[GFN1-xTB (tight binding)] wurtzite BP [P63mc], +3% uniaxial strain along [11-20]: strain energy = 10.83 meV per atom, axial stress under uniaxial loading (tensile positive) = 9.458 GPa
[CHGNet 0.3.0 (machine-learned potential)] V₂ErGdO₈ [I4̄m2, tetragonal], sheared by +3.6% between the [110] and [001] axes: strain energy = 1.608 meV per atom, σ_shear = 1.009 GPa
[r2SCAN] Sb₈Se₃Te [P3m1, trigonal], (0001) biaxial strain, ε_∥ = -3.6%, ε_⊥ = 0: strain energy = 27.01 meV per atom, average in-plane normal stress (+ tensile, − compressive) = -4.430 GPa
[PET-MAD-S 1.6 (machine-learned potential)] ZrHfTe₂Se₂, 2D form, biaxially strained in plane by +0.8%: strain energy = 1.200 meV per atom, mean in-plane 2D stress (positive = tensile) = 0.538 N/m
[GFN1-xTB (tight binding)] W₄S₃Se₅ [P3m1, trigonal], (0001) plane strained biaxially by -1%: strain energy = 2.490 meV per atom, average in-plane normal stress (+ tensile, − compressive) = -2.245 GPa
[PET-OMAD-S (machine-learned potential)] α-Ga2O3 [R-3c], +2% uniaxial strain along [0001]: strain energy = 3.276 meV per atom, axial stress under uniaxial loading (tensile positive) = 5.361 GPa
[PET-OMat-S (machine-learned potential)] InVO3 [R3c], -3.6% uniaxial strain along [0001], other dimensions held: strain energy = 10.59 meV per atom, axial stress under uniaxial loading (tensile positive) = -7.930 GPa
[SevenNet-0 (machine-learned potential)] Si₅CGe₄ [R3m, rhombohedral], (0001) plane strained biaxially by +3%: strain energy = 9.975 meV per atom, average in-plane normal stress (+ tensile, − compressive) = 2.780 GPa
[MACE-MPA-0 (machine-learned potential)] Ru4Pt2NiAl7 [P4mm], -0.8% uniaxial strain along [110]: strain energy = 0.699 meV per atom, axial stress under uniaxial loading (tensile positive) = -2.062 GPa
[PBE] stannite SnCdCu₂Se₄, (001) plane strained biaxially by +3%: strain energy = 6.834 meV per atom
[GFN1-xTB (tight binding)] Ni₃PtSi₄ [Pm, monoclinic], (001) plane strained biaxially by -0.5% (remark: doubtful: it relaxed to a cell whose proportions differ from the given one's by over 8%): strain energy = 0.253 meV per atom, average in-plane normal stress (+ tensile, − compressive) = -0.501 GPa
[PBEsol] Fe₂CuSr₃O₆ [P4/mmm, tetragonal], (001) plane strained biaxially by +1.6% (remark: doubtful): strain energy = 4.682 meV per atom